| formula | case | method | final number of aluminum vacancies (V_Al) | final number of fluorine vacancies (V_F) | total number of atoms left in interstitial, off-lattice or antisite positions | number of same-species replacements | final PKA displacement [Å] |
|---|---|---|---|---|---|---|---|
| aluminium fluoride | knocked-on fluorine atom, 176-atom α-AlF₃ supercell at 0 K, 2-fold Al-coordinated recoil atom, v ∥ [0.86 0.14 -1 0.32], 29° to the nearest bond, b = 0.9 Å for the Al atom 1.6 Å ahead, one trajectory, T_recoil = 29.7 eV | r2SCAN molecular dynamics | 0.00 | 1 | 1 | 1 | 4.8 |